| crystal | system | theory | remark | result |
|---|---|---|---|---|
| SiO<sub>2</sub> (amorphous, densified) | reaction Si-O + HCl → Si-Cl + H-O of one molecule with one Si-O bond, one representative site, d(Si–O) = 1.62 Å, ∠Si–O–Si = 137°, attacked Si bound to 4 O, leaving O to 2 Si | PBE0-D3(BJ) on r²SCAN+rVV10 geometries | the glass is a bond-switching model; the highest of 2 saddles | calculated transition-state band gap at Γ 6.98 eV |
| vitreous Al<sub>2</sub>SiO<sub>5</sub> | reaction Al-O + HBr → Al-Br + H-O of one molecule with one Al-O bond, at a typical 1.81 Å bond making Al–O–Al angles of 110° and 115°, target Al bonded to 4 O, leaving O to 3 Al | PBE0-D3(BJ) on r²SCAN+rVV10 geometries | a learned potential made the glass | calculated band gap at Γ of the host cell before the molecule is added 6.62 eV; calculated reactant-state energy gap of the cell at the Gamma point (molecule alongside) 5.96 eV |